Q: What does PBEsol on r²SCAN+rVV10 geometries give for a shorted capacitor of polar (Pca21) Hf0.5Zr0.5O2 (001) on Ti-ended TiN(111) and under W(110) (8 cation planes thick, ordered alloy, rock-salt TiN and bcc W strained to fit the film, abrupt single-domain model, polarization counted from cubic fluorite) (remark: not checked against measurements; such voltages were far off in lab checks, mostly with the wrong sign)?
A: The built-in potential difference at zero D field (electron SBH, top minus bottom) is 0.88 V.